Calculated properties

HSE06+D3(BJ) gives a neutral vacant Se site (Va_Se) (site 3 of 3) in PtNb2Se6 [C2/m, no. 12] (27-atom supercell, referenced to the pure elements) (remark: doubtful: it includes the strain energy of another functional's geometry) a formation enthalpy of 2.42 eV.